Calculated properties

formula, symmetry, case, functional, net spin magnetic moment per cell [Bohr magnetons], maximum local spin moment [Bohr magnetons]
Zn2MgO3, Pm, "neutral Mg monovacancy (V_Mg) (site 2 of 2), 24-atom cell", SCAN+rVV10, 2, 0.414